Calculated properties

Ca-W co-doped m-HfO2 (P21/c), 3.12 cat% Ca and 3.12 cat% W, σ = 0, single SQS configuration, Hf30CaWO64 | r2SCAN+rVV10 | mean Born effective charge of Ca 2.54 e | mean Born effective charge of Hf 5.15 e | mean Born effective charge of W 6.68 e | mean Born effective charge of O -2.56 e